Simulation summary

Compound	Symmetry	Functional	Total magnetic moment per atom [Bohr magnetons per atom]
AgCu2PO4	P-42c	r2SCAN+rVV10	0.00